First-principles data

## CuAu4Al3 [I4/mmm]
r²SCAN results
450 nm reflectance: 72 %
550 nm reflectance: 73 %
633 nm reflectance: 71 %
650 nm reflectance: 72 %